Simulation summary

[MACE-MPA-0 (machine-learned potential)] Nb2W2S3Se4Te (space group Cm) (remark: doubtful: it includes the strain energy of another functional's geometry): mixing enthalpy with respect to Cm W4S3Se4Te and Cm Nb4S3Se4Te = -11.20 meV atom⁻¹